First-principles data

| compound | symmetry | system | theory | remark | CBM effective mass [m_0] |
|---|---|---|---|---|---|
| Sr₂ZrSnO₆ | P4/mcc | - | LAK | - | 0.45 |
| LuSc₂F₉ | Cmmm | - | DFT-PBEsol | doubtful | 2.38 |
| PbFe2TiO6 | R3 | - | PBE+U | doubtful | 7.09 |
| h-boron nitride | - | -3% biaxial strain parallel to (0001) | DFT (LDA) | - | 0.51 |
| Cu₃In₂AlO₆ | C2/m | [001] axis strained by +4.5%, remaining dimensions unchanged | DFT-PBE | - | 0.46 |
| Ag2HfWS6 | R3 | - | DFT (r2SCAN) | - | 0.54 |
| 2H-molybdenum(IV) telluride | - | +0.75% biaxial strain parallel to (0001) | rev-vdW-DF2 | - | 0.51 |
| B3Sb2As | Imm2 | +1.5% biaxial strain in the (001) plane | DFT (LDA) | - | 0.29 |